DFT results

crystal & symmetry & system & theory & computed bandgap energy [eV] \\
\hline
SrCeN2 & R-3m & - & r2SCAN+rVV10 & 1.38 \\
Co$_2$AsTe$_2$ & - & two-dimensional crystal & HSE06+D3(BJ) & 0.00 \\